DFT results

CdCu in Amm2 | DFT-PBE | volume 18.0 Å³/atom